Simulation summary

- 4H-silicon carbide, Fe_Si, at the h site of the Si sublattice in 4H, -2 charge state, total spin 2, near-Cs symmetry: r2SCAN on HSE06 geometries (remark: sensitive to the k-mesh) summed spin population Σρ(C) 0.45 electrons, summed spin population Σρ(Fe) 3.33 electrons, summed spin population Σρ(Si) 0.22 electrons